formula  case  functional  remark  result
Al(CH3)3 adsorbed on Cu(111)  -  rev-vdW-DF2  -  minimum adsorbate–surface Al–Cu distance 2.71 Å; r_max(Al–C), adsorbate-internal bonds 2.01 Å
AlH3(N(CH3)3) adsorbed on Al-terminated θ-CuAl2(001) precovered with 2.2 dmap per nm²  1.83 nm² cell, dmap: 1-dimethylamino-2-propoxide  rev-vdW-DF2  the surface itself rearranges  minimum adsorbate–surface Al–Cu distance 2.67 Å; shortest Al(adsorbate)–Al(surface) bond length 2.80 Å; minimum adsorbate–surface H–Al distance 1.73 Å; Al–N bond distance in the adsorbate 2.40 Å; r_max(C–N), adsorbate-internal bonds 1.48 Å; r_max(Al–H), adsorbate-internal bonds 1.76 Å